[RPBE] S in bcc Mo (at the Σ13 (510)[001] STGB), 1.32 solute atoms per nm² (remark: the same calculation in r2SCAN missed its lab check): segregation energy from its most stable site in bulk Mo (negative if bound) (most stable site) = -2.63 eV